With r²SCAN, we obtain for ScYTe₄ (C2) a volume of 29.3 A^3/atom. With HSE, we obtain for ordered LiHf₀.₅Zr₁.₅N₃ (Cm) (6 GPa) a computed energy gap of 2.74 eV. Calculations on AlIn₂P₂As (P3m1) ((0001) biaxial strain, ε = +1.6%) with HSE yield an average electron effective mass of 0.10 m_e. Calculations on Au₅PtRuFe (Pmm2) with GGA-PBEsol (remark: without LO-TO splitting) yield a highest optical phonon frequency at Γ of 195 cm^-1. Calculations on NaBaP (F-43m) with SCAN yield a formation energy from the elements of -0.92 eV/atom. Calculations on CS₂ (P4₂/mnm) with MGGAC (remark: doubtful) yield a directional harmonic mean hole mass ⟨1/m_h*⟩⁻¹ of 1.212 m_e. Calculations on ZrP₂O₆F₂ (P3̄m1) with DD-RSH-CAM yield a computed energy gap of 8.63 eV. Calculations on Cu₈Pt (I4/mmm) with PET-OMat-S (machine-learned potential) yield a formation energy from the elements of -0.06 eV/atom.